Computed values

r2SCAN+rVV10 with HSE06 band edges gives Ta(110)/wurtzite-type BeO(101̄0) an n-type Schottky barrier height of 4.84 eV.
r2SCAN+rVV10 predicts that hexagonal MnTe(0001) covered by cubic SrF₂(111) has an interface separation energy of 0.165 J/m², a minimum atom–atom distance between film and substrate of 3.73 Å and an interface dipole of 0.202 eV.
r2SCAN+rVV10 with HSE06 band edges predicts that the orthorhombic Ba₂In₂O₅(100)/cubic CsF(100) interface has a valence band step from the substrate to the film of 4.04 eV and a conduction band step from the substrate to the film of -1.13 eV.
r2SCAN+rVV10 with HSE06 band edges predicts that monolayer α-In2Se3 (tetrahedral In down) on Mo(110) (remark: the sheet didn't stay whole; this method failed a lab check: a barrier's change between two contacts, against spectra) has an n-type Schottky barrier height of 0.662 eV and a p-type Schottky barrier height of 0.876 eV.
r2SCAN+rVV10 with HSE06 band edges gives the orthorhombic CaSnO₃(010)/cubic ZnS(110) interface a valence band step from the substrate to the film of -1.53 eV and a conduction band step from the substrate to the film of -0.728 eV.
r2SCAN+rVV10 with HSE06 band edges predicts that orthorhombic TiGe₂(111) on top of cubic BaO(100) (remark: this method failed a lab check: a barrier's change between two metals on one substrate) has an n-type Schottky barrier height of 0.970 eV and a p-type Schottky barrier height of 2.26 eV.
r2SCAN+rVV10 predicts that cubic SrS(100) covered by inverse perovskite Ti₃InN(100) (remark: this method failed a lab check: work of separation) has an interface separation energy of 1.21 J/m².
r2SCAN+rVV10 gives zircon-type HfSiO₄(101) covered by face-centered cubic Al(110), lattice match 2 (remark: this method failed a lab check: work of separation) an interface separation energy of 1.30 J/m².
r2SCAN meta-GGA gives the Sc₃P (301) surface [Pnma, orthorhombic] a surface energy γ of 1.46 J/m².
r2SCAN+rVV10 gives cubic CaS(100) covered by face-centered cubic Al(100) (remark: this method failed a lab check: work of separation) an interface separation energy of 0.580 J/m².
a dielectric-dependent hybrid+SOC predicts that a CaSnO₃/BaₓPb₁₋ₓSnO₃ (x = 0.5) heterostructure, (001) orientation, at the in-plane lattice constant of KTaO₃ has a valence band step from the second layer to the first layer of -0.927 eV, a theoretical energy gap of the first layer of 4.83 eV and a theoretical energy gap of the second layer of 3.16 eV.
r2SCAN+rVV10 gives NiBe [Pm-3m] (partner: Al(111)) an interfacial adhesion work W_adh with Al(111) at the r²SCAN+rVV10 level of 4.21 J/m².